crystal; symmetry; system; theory; remark; result
W3MoSe8; Cmcm; -; optB88-vdW; doubtful: it includes the strain energy of another functional's geometry; energy relative to the Pmm2 ordering -0.465 meV atom⁻¹
Sr2OCl2; Cmmm; -; GGA-PBEsol; -; formation energy per atom -2.5 eV/atom
WHfS4; P-6m2; -; MS2; doubtful: it includes the strain energy of another functional's geometry; formation energy per atom -1.1 eV/atom
GaSc4N5; I4/m; -; GGA-PBEsol; -; εs 66
InS (indium monosulfide); -; nanosheet; PBE+D3(BJ); -; calculated Eg 1.8 eV
Mo4SSeTe6; Pm; -; WC; -; calculated smallest direct gap 0.838 eV
HgZn3S4; Pm; at 1.5 GPa; GGA-PBEsol; -; atomic volume 20 Å³/atom
In2SeS; R3m; at 6 GPa; PBE+D3; -; calculated Eg 0.7 eV